First-principles data

r²SCAN+rVV10 run on Cu₂TiCl₆ (copper titanium chloride) (R3̄) finished: cell volume per atom = 21.1 Å³ per atom
DFT-PBE run on Sm₂RhIn intermetallic (Fm3̄m) finished: cell volume per atom = 24.9 Å³ per atom
r²SCAN+rVV10 run on BaMn₂OS₂ (P4/mmm) finished: net magnetization = 0.00 μB/atom
r²SCAN+U run on Fe₂Sb₂O₇ (Fd3̄m) finished: formation energy = -1.54 eV per atom